First-principles data

When an In atom (bonded to 6 O; 3.88 Å from the defect) at an O vacancy with two H 3.6 and 3.9 Å away (charge +2; as one H on metal and a hydroxyl; the missing O was bonded to 1 In and 3 Zn; the metals nearest to the vacant site are Zn at 1.7 Å, Zn at 2.2 Å, Zn at 2.2 Å, In at 2.5 Å and Zn at 3.0 Å) in amorphous indium gallium zinc oxide with an atomic ratio of In:Ga:Zn = 2:1:3 is calculated with DFT-r2SCAN (remark: such values missed their lab check, which had only other elements; a learned potential made the glass), the ¹¹⁵In C_Q is 294 MHz and the asymmetry parameter η of the electric field gradient tensor is 0.67.